Calculated properties

## AgCuSc2O4 (P-6m2)
MACE-MPA-0 (machine-learned potential) results
lowest zone-center optical phonon frequency (negative if imaginary): 36.85 cm-1

## Ir3SiO8 (Immm)
MACE-MPA-0 (machine-learned potential) results
lowest zone-center optical phonon frequency (negative if imaginary): 127.2 cm-1

## Mn4BC (P4/mbm)
PET-OMat-S (machine-learned potential) results
lowest zone-center optical phonon frequency (negative if imaginary): 30.63 cm-1

## Ni6PtFe5 (Immm)
SevenNet-l3i5 (machine-learned potential) results
lowest zone-center optical phonon frequency (negative if imaginary): 67.34 cm-1

## In2Ni4Ir2C (P4/mmm)
MACE-MPA-0 (machine-learned potential) results
lowest zone-center optical phonon frequency (negative if imaginary): 74.49 cm-1

## PdWSi (Pnma)
MACE-MPA-0 (machine-learned potential) results
remark: doubtful: it relaxed to a cell whose proportions differ from the given one's by over 8%
lowest zone-center optical phonon frequency (negative if imaginary): 66.12 cm-1

## Mg4CdS2Se3 (I-4m2)
DFT (PBEsol) results
lowest zone-center optical phonon frequency (negative if imaginary): 41.40 cm-1

## Mo2Ca3O7 (I4/mmm)
CHGNet 0.3.0 (machine-learned potential) results
lowest zone-center optical phonon frequency (negative if imaginary): -166.3 cm-1